At the GGA-PBEsol level, AgBaO6SbSr [I-4] shows a bulk modulus of 116 GPa.

According to EAM (force field), Pt2AuCu intermetallic [R-3m] has a bulk modulus of 203 GPa.

At the PET-MAD-S 1.6 (machine-learned potential) level, Cd6SSeTe8Zn4 [P1] shows a bulk modulus of 44 GPa.

At the SevenNet-l3i5 (machine-learned potential) level, Au7Ag2 [P-31m] shows a bulk modulus of 124 GPa.

According to MACE-MPA-0 (machine-learned potential), WCo4Rh4 intermetallic [Cm] has a bulk modulus of 238 GPa.

At the r2SCAN meta-GGA level, the cobalt zinc silicide Co2ZnSi [Cmmm] shows a bulk modulus of 207 GPa.

At the PET-OMat-S (machine-learned potential) level, Sc2MnCo2Al intermetallic [C2/m] shows a bulk modulus of 104 GPa.

According to PET-OMat-S (machine-learned potential), HfAuAl intermetallic [P63/mmc] has a bulk modulus of 122 GPa.

According to PET-OMat-S (machine-learned potential), Fe13Co2Pt intermetallic [P4/mmm] has a bulk modulus of 160 GPa.

According to r2SCAN meta-GGA, Hf3UN4 [Pm-3m] has a bulk modulus of 272 GPa.

At the EAM (force field) level, PtPdNi2 intermetallic [R-3m] shows a bulk modulus of 178 GPa.

According to MACE-MPA-0 (machine-learned potential), the scandium thallium indium selenide Sc4TlIn3Se8 [R-3m] has a bulk modulus of 36 GPa.